| compound | space group | case | theory | remark | net reaction energy per atom removed [eV] |
|---|---|---|---|---|---|
| fivefold-coordinated site on ScF3(100) | - | reaction Sc* + 3 F* + 2 HCl(g) → Sc vacancy + ScFCl2(g) + 2 HF(g) at a top Sc atom (originally bonded to 5 F), cell area 1.62 nm² | r2SCAN+rVV10 | this method missed its lab check on which materials etch; the vacancy's form may be peculiar to r2SCAN+rVV10 | 5.65 |
| HfF4(100) with a single HfF4 unit added | - | reaction Hf* + 4 F* + 4 Al(CH3)3(g) → Hf(CH3)4(g) + 4 AlF(CH3)2(g) at the added Hf atom (originally bonded to 6 F), cell area 1.52 nm² | rev-vdW-DF2//r2SCAN+rVV10 | r2SCAN+rVV10 missed its lab check on which materials etch | 2.59 |
| (111)-oriented bixbyite In2O3 with a clean surface | - | reaction In* + 3 HCl(g) + DME(g) → In vacancy holding 3 H + InCl3(DME)(g) (DME = 1,2-dimethoxyethane) at a top In atom (originally bonded to 5 O), cell area 1.78 nm² | rev-vdW-DF2//r2SCAN+rVV10 | not checked against measurements; the last uptake includes an O atom's return to its site | -2.34 |
| amorphous HfO2 surface with an F coverage of 6.7 nm⁻² | - | reaction Hf* + 4 F* + H2(g) → Hf vacancy + HfHF3(g) + HF(g) at a top Hf atom (originally bonded to 5 F and 1 O), cell area 1.19 nm² | HSE06-D3(BJ)//r2SCAN+rVV10 | r2SCAN+rVV10 missed its lab check on which materials etch; one patch of a glass that a learned potential made; the surface is metastable, as it has a lower form | 5.94 |
| glassy AlF3 | - | reaction Al* + 3 F* + HBr(g) → Al vacancy + AlF2Br(g) + HF(g) at a top Al atom (originally bonded to 5 F), cell area 1.39 nm² | rev-vdW-DF2//r2SCAN+rVV10 | r2SCAN+rVV10 missed its lab check on which materials etch; one site of one small amorphous model | 3.93 |
| fivefold-coordinated site on GaF3(01-12) | - | reaction Ga* + 3 F* + CH4(g) → Ga vacancy + GaF2(CH3)(g) + HF(g) at a top Ga atom (originally bonded to 5 F), cell area 2.01 nm² | RPBE//r2SCAN+rVV10 | r2SCAN+rVV10 missed its lab check on which materials etch | 2.78 |
| amorphous HfF4 | - | reaction Hf* + 4 F* + 2 SiI4(g) → Hf vacancy + HfF2I2(g) + 2 SiFI3(g) at a top Hf atom (originally bonded to 6 F), 1.39 nm² cell | ωB97M-V//r2SCAN+rVV10 | r2SCAN+rVV10 missed its lab check on which materials etch; one site of one small amorphous model | 2.56 |
| amorphous Al2O3 surface with an F coverage of 7.2 nm⁻² | - | reaction Al* + 3 F* + 2 H2(g) → Al vacancy + AlH2F(g) + 2 HF(g) at a top Al atom (originally bonded to 2 O and 2 F), cell area 1.11 nm² | r2SCAN+rVV10 | this method missed its lab check on which materials etch; one patch of a glass that a learned potential made; the surface is metastable, as it has a lower form | 6.79 |
| fluorinated wurtzite ZnO(10-10) with 11.9 F/nm² | - | reaction Zn* + 2 F* + CH3CN(g) → Zn vacancy + ZnF2(CH3CN)(g) at a top Zn atom (originally bonded to 4 F and 1 O), cell area 1.34 nm² | RPBE//r2SCAN+rVV10 | not checked against measurements; the surface is metastable, as it has a lower form | 1.02 |
| InF3(01-12) surface | - | reaction In* + 3 F* + Hhfac(g) → In vacancy + InF2(hfac)(g) + HF(g) at a top In atom (originally bonded to 6 F), cell area 1.17 nm² | HSE06-D3(BJ)//r2SCAN+rVV10 | r2SCAN+rVV10 missed its lab check on which materials etch | 4.07 |
| (111)-oriented bixbyite Y2O3 with a clean surface | - | reaction Y* + 3 Hhfac(g) → Y vacancy holding 3 H + Y(hfac)3(g) at a top Y atom (originally bonded to 5 O), cell area 1.94 nm² | rev-vdW-DF2//r2SCAN+rVV10 | r2SCAN+rVV10 missed its lab check on which materials etch | -1.90 |
| NiCl2 (bulk) | R-3m | etch reaction NiCl2(s) + PMe3(g) → NiCl2(PMe3)(g) | HSE06-D3(BJ)//r2SCAN+rVV10 | only r2SCAN+rVV10 has a lab check's verdict; a structure isn't fully relaxed; another spin state is close in energy | 1.15 |